DFT results

HSE06@PBE run on In3P2As(11-20) surface (space group No. 156), 6.2 Å film finished: electron affinity (EA) = 4.43 eV
LDA run on antifluorite Mg2Sn(111) surface (space group No. 225), 15.7 Å film finished: electron affinity (EA) = 3.44 eV